When GaAlO3 (R3c) is calculated with DFT (PBEsol), the unit-cell edge length a is 4.890 Å, the unit-cell edge length c is 13.20 Å, the density is 5.273 g/cm3, the mean NN distance is 1.885 Å and the mean nearest-neighbour (NN) distance of aluminum for a coordination number of 6 is 1.923 Å. Experimentally, Ga2S3 (Cc) has a density of 3.65 g/cm³ (298 K). When gallium(III) sulfide (R-3, No. 148) is calculated with DFT (r2SCAN), the unit-cell edge length a is 6.113 Å, the unit-cell edge length c is 17.38 Å, the density is 4.175 g/cm3, the mean NN distance is 2.418 Å and the closest atom–atom distance is 2.407 Å.